Simulation summary

Mg$_2$SeI$_2$ (No. 164)
functional: r2SCAN+D3(BJ)
density: 4.516 g/cm³
mean distance to the nearest neighbour: 2.816 Å
lattice constant a: 4.005 Å
lattice constant c: 10.10 Å
mean distance from the I site to its 3 nearest neighbours: 2.876 Å